{"compound": "SiH4 on GaN(0001) where each top Ga atom carries either OH (three in four) or H2O (one in four)", "system": "coverage 0.95 per nm², intact", "method": "r²SCAN+rVV10", "remark": "the slab has an unscreened polarization field; the surface is metastable, as it has a lower form; at best metastable, as a reacted form is lower in r2SCAN+rVV10", "shortest non-bonded adsorbate Si to surface O distance [Å]": 3.13, "maximum adsorption-induced Si–H bond length change [Å]": 0.003}
{"compound": "SiH4 on a Ge(100)-(2×1) slab whose dimers each hold one OH and one H, with all OH on the same side of the row", "system": "coverage 0.78 per nm², intact", "method": "r²SCAN+rVV10", "shortest non-bonded adsorbate Si to surface O distance [Å]": 2.93, "maximum adsorption-induced Si–H bond length change [Å]": 0.005}